DFT results

Formula, Space group, Theory, Result
Sr8NiAg2, C2/m, r2SCAN+rVV10, site moments (Ni) 0.08 μB
hexagonal La6ZnSn2, P-62m, r2SCAN, site moments (Zn) -0.06 μB; site moments (Sn) -0.05 μB